DFT results

HSEsol run on TaV5C6 [C2/m], (010) surface, 4.4 Å film finished: calculated band gap = 0.00 eV
DFT (PBEsol) run on PtSn2 [P21/c] finished: calculated band gap = 0.00 eV
r2SCAN meta-GGA run on Co₆Cu (001) [#12], 22.0-Å-thick slab finished: calculated band gap = 0.00 eV
HSE06 hybrid DFT run on ScPd₅Ag₂, (100)-cut slab, ~8 Å thick ({110} of the parent tetragonal lattice), outermost Ag replaced by Au finished: calculated band gap = 0.00 eV
r2SCAN meta-GGA run on SrLaIr₂Ge₄ (010) [#38], 6.6-Å-thick slab finished: calculated band gap = 0.00 eV
HISS run on Sc2In3 [P4/m], (100) surface, 17.7 Å film finished: calculated band gap = 0.00 eV
WC run on Ag₉Cu [#10] finished: calculated band gap = 0.00 eV
HSEsol run on Rb₄BeP₂, (112̄0)-cut slab, approximately 9 Å thick, indexed in the ordered unit cell, with Mg on the outermost Be sites finished: calculated band gap = 0.84 eV
HISS run on HfVGa [P4/nmm], (100) surface, 3.7 Å film finished: calculated band gap = 0.00 eV
GW (G0W0@PBEsol) run on HfZrSe2H4 [Pm] finished: calculated band gap = 1.12 eV
HSE06 hybrid DFT run on Sr6Pt2Pd, (10-10) film, about 13 Å thick (on the ordered crystal's own axes), with Au for the outermost Pt finished: calculated band gap = 0.00 eV
r2SCAN meta-GGA run on HgZn₄STe₄ (100) [#44], 8.5-Å-thick slab finished: calculated band gap = 1.96 eV